Formula & Space group & Case & Theory & Nearest-neighbor distance averaged over all atoms [Å] & Minimum first-shell distance around Hg [Å] & Maximum first-shell Hg–neighbour separation r_max [Å] \\
\hline
MgHg2S3 & Cc & under uniaxial strain of +3.6% in the [010] direction, other dimensions fixed & HSE06 & 2.517 & 2.583 & 2.597 \\